PBE+D3 run on monoclinic Se (elemental selenium) (No. 12), at a pressure of 0.5 GPa finished: calculated energy band gap = 0.00 eV; vs experimental value: Se (P3121) at ambient pressure: band gap 1.86 eV
revPBE run on rhombohedral Na2TaNbO6 (No. 146) finished: calculated energy band gap = 2.58 eV
WC run on anatase-type ZrO2 (I41/amd) finished: calculated energy band gap = 3.88 eV; vs experimental value: ZrO2 (phase not stated): band gap 5.8 eV (gate oxide)
PW91 run on monoclinic MgCdZn2O4 (No. 6) finished: calculated energy band gap = 0.83 eV